amorphous In-Ga-Zn oxide (In:Ga:Zn = 2:1:3), O atom (bonded to 2 In and 1 Zn; 3.11 Å from the defect) at an O vacancy holding one H (charge +1; as H on metal; the missing O was bonded to 1 In and 2 Zn; nearest metals Zn at 1.8 Å, In at 2.0 Å, Zn at 2.6 Å, Zn at 3.4 Å and Zn at 3.4 Å) | DFT (r2SCAN) (remark: not checked against measurements; a learned potential made the glass; without the cell's charged background, about 0.2 eV higher per unit of positive charge; with the core hole its sign may differ) | initial-state O 1s binding energy relative to the average for oxygen in the defect-free film: -0.53 eV | initial-state chemical shift of the O 1s XPS binding energy from the same atom's defect-free value: 0.23 eV
amorphous Ga-Zn oxide (Ga:Zn = 1:5), O atom (bonded to 4 Zn; 3.17 Å from the defect) at an O vacancy holding one H (charge -1; as H on metal; the missing O was bonded to 1 Ga and 3 Zn; nearest metals Ga at 1.6 Å, Zn at 1.7 Å, Zn at 2.1 Å, Zn at 2.2 Å and Zn at 3.0 Å) | DFT (r2SCAN) (remark: not checked against measurements; a learned potential made the glass; it may ionize in a larger cell; metals trap two of the electrons, and in HSE06 such forms are almost never as stable as charge +1; without the cell's charged background, about 0.2 eV higher per unit of positive charge; with the core hole its sign may differ) | initial-state O 1s binding energy relative to the average for oxygen in the defect-free film: -0.09 eV | initial-state chemical shift of the O 1s XPS binding energy from the same atom's defect-free value: -0.45 eV